First-principles data

PBE0 run on C2H5F6N2Bi (P2_1/c), with the lattice vectors of C2H5F6N2Sb finished: theoretical lowest direct bandgap = 5.238 eV